- LuAlTa2O8 [Cmmm]: GGA-PBEsol hole mass (harmonic mean over directions) 2.797 m_e
- CdGaAsS [R3m]: PET-OMAD-S+D3(BJ) (machine-learned potential) elastic constant C44 22.07 GPa, Poisson's ratio (Hill average) 0.329, longitudinal speed of sound in a polycrystal 4.404 km/s, transverse speed of sound in a polycrystal 2.221 km/s, elastic Debye temperature 261.1 K
- Mo$_{2}$CoPt$_{5}$ [No. 38]: SevenNet-0 (machine-learned potential) bulk modulus 239 GPa
- YSc$_{4}$InN$_{6}$ [No. 164]: LDA lowest optical phonon at the zone centre (negative if imaginary) 85.11 cm⁻¹